Simulation summary

Q: What does phonons alone in PBEsol, at 300 K give for tetragonal palladium mercury selenide (Pd5HgSe) in P4/mmm?
A: The mean free path of electrons at 300 K is 16.3 nm.

Q: What does r2SCAN meta-GGA give for tetragonal Be2SiS4 in I-42m?
A: The calculated least direct gap is 3.29 eV.

Q: What does r2SCAN meta-GGA give for NaMgF3 in I4/mcm?
A: The magnetic moment is 0.00 μB/atom.

Task: estimate the DFT (PBE) result for tetragonal Y3H4O2 in I4/mmm.
Answer: magnetic moment 0.00 μB/atom

Q: What does DFT (PBEsol) give for cubic calcium rhodium germanide (Ca3Rh4Ge4) in I-43m?
A: The resistivity at 300 K is 67.1 μΩ cm.

Task: estimate the r2SCAN meta-GGA result for orthorhombic potassium niobium oxide (K3NbO4) in Pmn21.
Answer: largest coupling of a longitudinal thickness vibration 16.8 %, largest longitudinal piezoelectric strain coefficient 49.1 pC/N, largest longitudinal piezoelectric stress coefficient 0.56 C/m², largest transverse coefficient e31,f of a clamped film 0.70 C/m², largest longitudinal piezoelectric voltage coefficient 577.9 mV m/N and largest harvesting figure e31,f²/ε 8.3 GPa

Q: What does r2SCAN meta-GGA give for LiAgGa2 in Fm-3m?
A: The volume is 16.1 Å³/atom.

Task: estimate the r2SCAN+rVV10 result for orthorhombic lead mercury oxide (PbHgO2) in Pnma.
Answer: density 9.96 g/cm³, energy above competing phases 30 meV/atom and cohesive energy 3.22 eV/atom

Q: What does DFT (PBEsol) give for cubic Sc-Mg-Cu compound ScMgCu2 in Fm-3m?
A: The formation energy is -0.20 eV/atom.

Task: estimate the r2SCAN meta-GGA result for hexagonal Y-In compound YIn2 in P6/mmm.
Answer: calculated band gap 0.00 eV

Q: What does r2SCAN+rVV10 give for LiInGeS4 in I-4?
A: The calculated band gap is 3.04 eV.

Q: What does HSE06 hybrid DFT give for cubic barium hafnium titanium oxide (Ba2HfTiO6) in Fm-3m?
A: The magnetic moment is 0.00 μB/atom.

Task: estimate the HSE06+D3 result for orthorhombic Sc3AsSe2Br2 in Immm.
Answer: calculated band gap 0.99 eV

Q: What does r2SCAN meta-GGA give for hexagonal strontium nickel phosphide (SrNiP) in P63/mmc?
A: The root-mean-square Fermi velocity is 4.50 10⁵ m/s and the ratio of the middle to the lowest plasma frequency is 6.3.

Task: estimate the r2SCAN meta-GGA result for orthorhombic lithium calcium rhodium nitride (Li3Ca4RhN4) in Cmmm.
Answer: calculated least direct gap 1.14 eV

Q: What does r2SCAN meta-GGA give for α-lithium gallate?
A: The hole mass in the heaviest direction is 1.71 mₑ, the holes' distance to the next band at their edge is 1.03 eV, the electrons' least distance to the next band, among the states near their edge is 2.93 eV, the holes' least distance to the next band, among the states near their edge is 0.11 eV, the distance from the electrons' edge to the other spin's is 0.00 eV and the distance from the holes' edge to the other spin's is 0.00 eV.